Simulation summary

a 2-atom Sn cluster on W(110), lowest form found, unreacted with the surface
functional: r2SCAN+rVV10
remark: this method missed its lab check
energy released per atom when isolated adatoms aggregate into the cluster (positive if exothermic): 0.12 eV
detachment energy of one atom to an isolated adatom: 0.24 eV
binding energy per atom relative to free atoms (positive = bound): 4.81 eV

cubic OsAl (Pm3̄m), F interstitial defect, most favorable position, F surrounded by 2 Al and 2 Os atoms
functional: r²SCAN
closest F-Al contact: 1.94 Å
closest F-Os contact: 2.13 Å
distance from F to the nearest ideal Os lattice site: 1.57 Å